{"compound": "reduced-density amorphous InGaZnO4 (ρ = 4.75 g cm⁻³)", "system": "O atom (of a hydroxyl; neighbours Zn at 1.99 Å (which has 4 O), In at 2.12 Å (4 O), In at 2.54 Å (5 O); H at 0.968 Å; 0.97 Å from the defect) at an O vacancy holding two H (charge +2; as one H on metal and a hydroxyl; the missing O was bonded to 1 In and 3 Zn; nearest metals Zn at 1.9 Å, In at 1.9 Å, Zn at 2.0 Å, Zn at 3.1 Å and Zn at 3.2 Å)", "method": "LAK ΔSCF on r²SCAN geometries", "remark": "a learned potential made the glass; without the cell's charged background, about 0.2 eV higher per unit of positive charge", "XPS chemical shift ΔEb of the O 1s level relative to its mean in the defect-free film [eV]": 2.34}